First-principles data

1. orthorhombic LaRuSi2 (lanthanum ruthenium silicide) [Cmcm], elements: metals: r²SCAN energy cost of the most favourable interchange of two atoms of different species 2.17 eV
2. Y3Ni8Ge8 [I4/mmm]: r²SCAN V/N 15 Å³ per atom